We ran PBEsol on Cs2SnPbSe6 (space group #1) (-2% isotropic strain within the (001) plane) (remark: doubtful) and found that its directionally averaged hole effective mass (harmonic mean) is 1.614 m_e.